HSEsol predicts that rhombohedral TiGe₃C₄ (R3m) (lattice fixed to that of TiSi₃C₄) has a calculated band gap Eg of 1.5 eV.

r²SCAN predicts that monoclinic Rh₃CoGa₂ (P2/m) has a net spin moment of 0.5 μB/atom.

GGA-PBEsol gives rhombohedral Cs₃Au₃P₂ (R-3m) a volume of 31 Å3/atom.

vdW-DF3-opt2 predicts that monoclinic Nb₅Rh (P2/m) has a DOS within ~0.4 eV of EF of 0.872 states/eV per atom.